Simulation summary

Task: estimate the rev-vdW-DF2 result for Al(hfac)Cl adsorbed on Al/Cu-terminated θ-CuAl2(101) (hfac: hexafluoroacetylacetonate).
Answer: q_Bader(ads) -1.19 e, adsorbate-induced work function change, one adsorbate per 1.88 nm² 0.46 eV and highest harmonic vibrational frequency of the adsorbate 3101 cm⁻¹

Q: What does DFT-r2SCAN give for an O atom (bonded to 1 Ga and 3 Zn; 2.75 Å from the defect) at an O vacancy (charge 0; the missing O was bonded to 2 Ga and 1 Zn; nearest metals Zn at 1.5 Å, Ga at 1.8 Å, Ga at 2.1 Å, Zn at 3.1 Å and Zn at 3.3 Å) in amorphous InGaZnO_x (In/Ga/Zn molar ratio 1/1/2) (remark: such values missed their lab check; a learned potential made the glass; includes a lasting rearrangement of the glass; the sign means little, as η is near 1)?
A: The nuclear quadrupole coupling constant C_Q of ¹⁷O is -2.93 MHz and the asymmetry parameter η of the electric field gradient tensor is 0.92.

Task: estimate the LAK on r2SCAN geometries result for an O atom (bonded to 1 In and 3 Zn; 3.00 Å from the defect) at an O vacancy holding one H (charge -1; as H on metal; the missing O was bonded to 2 In and 2 Zn; nearest metals Zn at 1.9 Å, In at 1.9 Å, Zn at 2.1 Å, In at 2.4 Å and Zn at 2.7 Å) in amorphous In-Zn oxide (In:Zn = 1:3) (remark: such values missed their lab check; a learned potential made the glass; it may ionize in a larger cell; metals trap two of the electrons, and in HSE06 such forms are almost never as stable as charge +1).
Answer: nuclear quadrupole coupling constant C_Q of ¹⁷O 2.48 MHz

Task: estimate the HSE06 (partly with r2SCAN force constants) + T-matrix and Boltzmann transport result for oxygen vacancies in monoclinic ZrO2 (three-coordinate oxygen site, charge state +2, defect density 1 × 10^20 cm^-3, without electron-phonon scattering, orientationally averaged) (remark: the same calculation in r2SCAN missed its lab check on dopants that give free carriers; the defect's scattering is probably a little low; the host's anharmonic force constants fit less well than usual; a lower structure may have been missed; this charge state may not be the stable one).
Answer: 200 K lattice thermal conductivity 12.9 W m-1 K-1

Q: What does DFT-r2SCAN give for a Zn atom (bonded to 4 O; 2.75 Å from the defect) at an O vacancy (charge +2; the missing O was bonded to 1 Ga and 3 Zn; nearest metals Ga at 2.0 Å, Zn at 2.1 Å, Zn at 2.7 Å, Zn at 2.8 Å and Ga at 3.4 Å) in amorphous In-Ga-Zn oxide (In:Ga:Zn = 1:3:6) (remark: not checked against measurements; a learned potential made the glass; without the cell's charged background, about 0.2 eV higher per unit of positive charge; with the core hole its sign may differ)?
A: The initial-state ΔBE(Zn 1s) vs. the Zn mean in the defect-free film is 0.26 eV and the initial-state Zn 1s core-level binding energy shift relative to the same atom in the defect-free structure is 0.27 eV.

Q: What does r2SCAN ΔSCF on HSE06 geometries give for a Zr atom (bonded to 6 O at 1.98 to 2.21 Å; 4.4 Å from the defect's centre; 4.9 Å into the amorphous Hf0.5Zr0.5O2 from the SiO2/Hf0.5Zr0.5O2 interface nearest the channel's upper face) at interstitial H (charge +1; 4.9 Å into the amorphous Hf0.5Zr0.5O2 from the SiO2/Hf0.5Zr0.5O2 interface nearest the channel's upper face) in a stack of Hf0.5Zr0.5O2/SiO2 gate stack on Si(001) (remark: atoms' shifts narrowly missed their lab check; one small model of the interface; without the defect, a final state kept from drawing electrons into an empty level; a final state kept from drawing electrons into an empty level)?
A: The ΔEB(Zr 3d) relative to the same atom in the defect-free system is 0.05 eV.

Q: What does HSE06 on r2SCAN+rVV10 geometries give for barium-doped ZrO2 in the polar Pca2_1 phase, Ba on 6.25% of cation sites with compensating V_O on 3.12% of O sites ((001) film, εxx = εyy = 0%, single SQS cell (Zr30Ba2O62), lowest unconstrained switching pathway found, 32 f.u. switched)?
A: The calculated band gap (at the transition state) is 5.24 eV.

Q: What does rev-vdW-DF2 give for a MgCl2 layer stacked antiparallel on HfS2 in the stacking midway between AbC AcB and AbC BaC (registry given bottom first, anions in caps, strained to a shared lattice constant a) (remark: not checked against measurements)?
A: The total energy minus that of the AbC AcB-stacked structure is 13.92 meV per unit cell, the interlayer separation measured between the facing planes of atoms is 3.177 Å and the potential step ΔV (upper minus lower vacuum) is 90.1 mV.